Computed values

Calculations on the Fd-3m germanium host with magnesium impurities at 3.12% occupancy of the Ge site (1.4×10²¹ cm⁻³) (periodically repeated neutral dopants, lattice constants fixed at the undoped r2SCAN values, no SOC, L-point conduction band edge) with HSE06 on r2SCAN geometries (remark: not checked against measurements) yield an energy of the conduction valley at Γ relative to the band edge (undoped host) of -0.047 eV, a change on doping in the energy of the conduction valley at Γ relative to the band edge of 0.032 eV, an energy of the conduction valley at 0.81 of the way from Γ to X relative to the band edge (undoped host) of 0.323 eV and a change on doping in the energy of the conduction valley at 0.81 of the way from Γ to X relative to the band edge of -0.015 eV.